Compound  System  Method  Remark  Result
CpMo(CO)2(allyl)/O3 thermal ALD process for Mo on Mo(111)  doses: 10 Pa for 2 s then 100 Pa for 10 s, with 5 s purges  a mean-field microkinetic model on RPBE//rev-vdW-DF2 (worse than guessing on published processes)  this model missed its lab check; the growth of metal is probably false, as such processes give oxides; the precursor already loosens a ligand as it lands; the model has no sink for the precursor's carbon, so any that stays limits growth; saturation is unsure, as dense layers rebuild the surface; near this end, the outcome rests on a by-product's vapour pressure, which is very unsure  T_min of the ALD window (scan range 50–400 °C) 300 °C
rhodium deposition on rhodium (211) via thermal ALD half-cycles of Rh(acac)(1,5-cod) and N2H4  doses: 10 Pa for 2 s then 100 Pa for 10 s, with 5 s purges, acac: acetylacetonate, cod: 1,5-cyclooctadiene  a mean-field microkinetic model on rev-vdW-DF2 (worse than guessing on published processes)  this model missed its lab check; every site acts as a step edge in the model; the precursor already loosens a ligand as it lands; the model has no sink for the precursor's carbon, so any that stays limits growth; rests on which adsorbates are assumed to crowd each other; the precursor may go on decomposing, so the real window may end far lower; the film may be impure  T_min of the ALD window (scan range 50–400 °C) 350 °C
thermal ALD of Ni on Ni(111) cycling Ni(Me-amd)2 (step 1), O2 (step 2) and CH3OH (step 3)  doses: 10 Pa for 2 s then 100 Pa for 10 s then 100 Pa for 10 s, with 5 s purges, Me-amd: N,N'-dimethylacetamidinate  a mean-field microkinetic model on r²SCAN+rVV10//rev-vdW-DF2 (worse than guessing on published processes)  this model missed its lab check; the model has no sink for the precursor's carbon, so any that stays limits growth; saturation is unsure, as dense layers rebuild the surface  T_min of the ALD window (scan range 50–400 °C) 300 °C
thermal ALD of W on W(110) from WCl6, then NH3, then H2  doses: 10 Pa for 2 s then 100 Pa for 10 s then 100 Pa for 10 s, with 5 s purges  a mean-field microkinetic model on rev-vdW-DF2 (worse than guessing on published processes)  this model missed its lab check; depends on steps whose barriers are unknown; saturation is unsure, as dense layers rebuild the surface; the precursor may go on decomposing, so the real window may end far lower; the film may be impure; by-products leave only because the model's crowding weakens their binding  T_min of the ALD window (scan range 50–400 °C) 375 °C; ALD process window, max. temperature (50–400 °C scanned) 400 °C
thermal ALD of Ru on Ru(10-11) from Ru(chd)(CO)3, then H2  doses: 10 Pa for 2 s then 100 Pa for 10 s, with 5 s purges, chd: 1,3-cyclohexadiene  a mean-field microkinetic model on RPBE//rev-vdW-DF2 (worse than guessing on published processes)  this model missed its lab check; the precursor already loosens a ligand as it lands; the model has no sink for the precursor's carbon, so any that stays limits growth; near this end, growth that counts as self-limited may still rise with the dose  T_min of the ALD window (scan range 50–400 °C) 250 °C